DFT results

| Compound | Symmetry | Method | Remark | Result |
|---|---|---|---|---|
| NbRuB(0 0 1) surface | Pmma, orthorhombic | r2SCAN meta-GGA | - | vacuum work function 4.83 eV |
| Os3Pt/Os(0001) system under conditions of 150 °C and 100 Pa | - | PBE | counted from water less hydrogen | O adsorbate energy -0.23 eV |